Computed values

TiAuTl₂ (P4/mmm, No. 123) was studied in MACE-MPA-0 (machine-learned potential), where its formation energy equals 0.08 eV/atom.
Within AM05+SOC, CsMnF₆ (R3̄m, No. 166) (with the lattice vectors of CsReF₆) is found to have a largest spin moment on one atom of 1.836 μB and a largest orbital moment on one atom, in size of 0.100 μB.
Zr3Sb (I-4) was studied in r2SCAN, where its formation energy equals -0.58 eV/atom.
Within PBEsol, Zr₄NiGa (P4/mcc, No. 124) (6 GPa) is found to have a density of states within about 0.4 eV of the Fermi level of 1.159 states/eV per atom.